Formula, Space group, System, expt., Method, Remark, Surface energy σ [J m⁻²]
Zn3S2Se, P31m, "(10-10) surface, 5.8 Å film", -, hybrid DFT (HSE06), -, 0.40
SnPb4Se5(100), C2/m, 6.2 Å thin film, -, hybrid DFT (HSE06), -, 0.40
Zr2MoAu, P4/mmm, "(110) surface, 4.8 Å film", -, DFT (r2SCAN), -, 1.73
zirconium dioxide(110), C2/m, 9.0 Å thin film, "ZrO2 (amorphous): mean surface energy = 0.5 J/m² (surface in air, drop solution calorimetry)", hybrid DFT (HSE06), -, 0.81
Hf3SiN, Cmcm, "(110) surface, 9.6 Å film", -, PET-MAD-S 1.6 (machine-learned potential), -, 2.38
double perovskite lanthanum zinc titanate(010), -, 5.6 Å thin film, -, HSE12s, doubtful: it includes the strain energy of another functional's geometry, 1.04
Y3Sc2, R-3m, "(11-20) surface, 3.4 Å film", -, DFT (PBEsol), -, 1.32
InAl2As3, Cc, "(010) surface, 12.3 Å film", -, HSE03, doubtful: it includes the strain energy of another functional's geometry, 0.66
Al6Cu3Sr2(10-10), P-62m, 6.7 Å thin film, -, DFT (r2SCAN), -, 0.94
BeMgSe2(11-20), P3m1, 11.6 Å thin film, -, DFT (LDA), doubtful: it includes the strain energy of another functional's geometry, 0.40
NiFeMn2(100), I-4m2, 5.2 Å thin film, -, SOGGA, doubtful: it includes the strain energy of another functional's geometry, 3.32
TiTaMoAl, P4mm, "(110) surface, 11.5 Å film", -, GAM, doubtful: it includes the strain energy of another functional's geometry, 2.82